We ran HSE06 ΔSCF on r2SCAN geometries on substitutional sulfur on the nitrogen site complexed with substitutional calcium on the gallium site (SN–CaGa) in gallium nitride (charge 0, atom: S with 3 Ga at 2.23 Å and 1 Ca at 2.53 Å, part of the defect) (remark: such values missed their lab check, which had only other elements) and found that its core-level S 2p binding-energy shift (relative to S on N's site at charge +1) is -0.78 eV.